DFT results

* BiGaO3 (space group R3c): DD-r2SCANH with spin-orbit coupling calculated band gap 4.39 eV